Computed values

Q: What does r2SCAN meta-GGA give for Ni2AgSb4 (C2/m)?
A: The calculated band gap is 0.00 eV.

Task: estimate the DFT-LDA result for a Sc2RuIr(110) slab (Fm-3m) (4.5 Å film).
Answer: calculated band gap 0.00 eV

Q: What does N12-SX give for ordered BePbP0.5As1.5 (C2)?
A: The calculated band gap is 0.55 eV.

Task: estimate the HSE12 result for a RbLiSnF6(11-20) slab (P312) (10.8 Å film).
Answer: calculated band gap 5.11 eV

Q: What does HSE06 hybrid DFT give for a LaIrGe2Si(100) slab (I4mm) (4.4 Å film)?
A: The calculated band gap is 0.00 eV.

Task: estimate the mBEEF result for HfCo2B2 (I4/mmm).
Answer: calculated band gap 0.00 eV

Q: What does DFT (PBEsol) give for a HfV3In2C2(11-20) slab (P3m1) (7.6 Å film)?
A: The calculated band gap is 0.00 eV.

Q: What does DFT-LDA give for the (11-20) surface of LiLuTe2 (R-3m) (10.5 Å film)?
A: The calculated band gap is 0.93 eV.

Q: What does r2SCAN meta-GGA give for the (100) surface of CrCo5 (C2/m) (14.7 Å film) (remark: doubtful)?
A: The calculated band gap is 0.00 eV.

Q: What does DFT-LDA give for a two-dimensional (2D) nanosheet of Mn2NiO8 (P-3) (3 layers)?
A: The calculated band gap is 0.24 eV.

Q: What does vdW-DF-cx give for a CaSbO4(110) slab (P-1) (11.4 Å film)?
A: The calculated band gap is 2.50 eV.

Task: estimate the optPBE-vdW result for a Ta3TiC4(11-20) slab (R-3m) (6.2 Å film).
Answer: calculated band gap 0.00 eV